First-principles data

SOGGA run on V2Zn3CaO8 in R-3m, #166 finished: maximum spin magnetic moment on a single atom = 0.935 μ_B, enthalpy of mixing ΔH_mix from the Fd-3m end members Ca2VO4 and Zn2VO4 = 13.58 meV/atom
r²SCAN+D3(BJ)-ATM run on VMg2I6 in P-31m, #162 finished: maximum spin magnetic moment on a single atom = 2.783 μ_B